First-principles data

Compound; Space group; System; Theory; Remark; Nearest Ar–Pt separation [Å]; Ar offset from the closest perfect-lattice Pt position (a vacancy) [Å]
Pt; Fm-3m; interstitial Ar, most stable site, Ar takes a site of Pt and pushes that atom out, Ar next to 13 Pt, host Pt displaced off the lattice sites; r2SCAN; run without spin, though r2SCAN would give the crystal moments; 2.87; 0.16